Computed values

interstitial Cl diffusion along the (11-22) twin boundary in WC-type TaN was studied in RPBE (remark: not checked against measurements; the defect's lowest form includes an antisite, and might come apart; some host atoms leave their sites in the lowest form), where its migration barrier along the easiest direction, referenced to bulk equals -3.25 eV and its migration barrier in the easiest direction minus the bulk's, plus the segregation energy equals -11.75 eV.